DFT results

PdSe [R$\bar{3}$m, no. 166] by r2SCAN+rVV10 → computed band gap 0.00 eV; vs observed: PdSe (B34, P42/m): band gap 0.2 eV (polycrystal, thermal gap, n-type)
FrFe$_{2}$Cl$_{7}$ [C2/m, no. 12] by r2SCAN+U → theoretical density 3.49 g cm⁻³, energy relative to the most stable decomposition products 23 meV per atom
(211)-oriented Fe$_{4}$Co$_{3}$Ni surface [Im$\bar{3}$m, no. 229] by r2SCAN → surface formation energy 2.67 J/m2
Cu$_{2}$TaNiS$_{4}$ [P$\bar{4}$2m, no. 111], double counting: fixed, bands: pbesol, kelvin: 600 by PBEsol+DMFT at 600 K with no U on the anions and a fixed double counting, paramagnetic → gap in the paramagnetic DMFT spectral function 0.4 eV, largest long-lived local moment of the paramagnet along a single axis from dynamical mean-field theory 0.80 μB, largest DMFT instantaneous on-site magnetic moment (z component) 1.06 μB
(2$\bar{1}$$\bar{1}$2)-oriented Mn$_{2}$Te$_{3}$ surface [P$\bar{3}$1c, no. 163] by r2SCAN → work function Φ 5.02 eV
Fe$_{3}$Co$_{4}$Al [R$\bar{3}$m, no. 166] by r2SCAN → volume per atom 11.4 A^3/atom
SrCd2O3 [C2/m] by r2SCAN → E$_{form}$ -1.82 eV/atom
Ge$_{3}$WN$_{6}$ [P3m1, no. 156] by r2SCAN → volume per atom 11.8 A^3/atom